crystal & system & method & remark & dissociation energy at 0 K [eV] \\
\hline
gas-phase reaction Si(GeH3)F3⁻ → Si(GeH3)F2⁻ + F & - & ωB97M-V//ωB97X-D3(BJ) & not checked against measurements & 4.68 \\
gas-phase dissociation CuH(vtms)⁺ (rearranged) → Cu(vtms)⁺ (rearranged) + H & vtms: vinyltrimethylsilane & ωB97M-V//ωB97X-D3(BJ) & not checked against measurements & 1.40 \\
TiS⁺ → Ti⁺ + S in the gas phase & - & ωB97M-V//ωB97X-D3(BJ) & not checked against measurements; unsure, as CCSD(T) disagrees & 3.96 \\
reaction BHBr2⁺(g) → BHBr(g) + Br⁺(g) & - & ωB97M-V//ωB97X-D3(BJ) & not checked against measurements & 5.60 \\
the gas-phase dissociation MgH(OEt)⁻ → MgH⁻ + OEt & - & ωB97M-V//ωB97X-D3(BJ) & not checked against measurements; a structure keeps a stray imaginary mode & 3.39 \\
gas-phase dissociation Au(CNMe)⁻ (in loosely held pieces) → Au⁻ + CNMe & CNMe: methyl isocyanide & ωB97M-V//ωB97X-D3(BJ) & not checked against measurements & 0.55 \\
the gas-phase dissociation SiH3Me⁺ → SiH2Me⁺ + H & - & ωB97M-V//ωB97X-D3(BJ) & not checked against measurements & 0.75 \\
gas-phase dissociation Sn(vinyl)2⁺ → Sn(vinyl) + C2H3⁺ & - & ωB97M-V//ωB97X-D3(BJ) & not checked against measurements & 3.52 \\
the gas-phase dissociation FeCpCl⁺ → FeCl⁺ + Cp & - & ωB97M-V//ωB97X-D3(BJ) & not checked against measurements; a ground state's spin is unsure; spin-contaminated & 3.30 \\
splitting of W(CO)5(NH3)⁺ in vacuum into neutral W(CO)5 and the NH3 cation & - & ωB97M-V//ωB97X-D3(BJ) & not checked against measurements; far from the other functionals & 4.35 \\
gas-phase dissociation SnMe2(OMe)⁺ → SnMe(OMe)⁺ + CH3 & - & ωB97M-V//ωB97X-D3(BJ) & not checked against measurements & 2.82 \\
gas-phase fragmentation [CF3CHFCHF2]⁺ → [CHF2CHF]⁺ + CF3 & parent molecule: 1,1,1,2,3,3-hexafluoropropane & ωB97M-V//ωB97X-D3(BJ) & not checked against measurements & 1.50 \\
gas-phase dissociation B(allyl)Cl2⁺ → BCl2⁺ + allyl & - & ωB97M-V//ωB97X-D3(BJ) & not checked against measurements & 1.81 \\
the gas-phase dissociation SnMe2(OMe)2⁺ → SnMe(OMe)2 + CH3⁺ & - & ωB97M-V//ωB97X-D3(BJ) & not checked against measurements & 3.95 \\
the gas-phase dissociation Hf(NH2)3⁺ → Hf(NH2)2⁺ + NH2 & - & ωB97M-V//ωB97X-D3(BJ) & not checked against measurements & 4.85 \\
the gas-phase dissociation RuCpMe⁻ → RuCp + CH3⁻ & - & ωB97M-V//ωB97X-D3(BJ) & not checked against measurements; a ground state's spin is unsure & 3.21 \\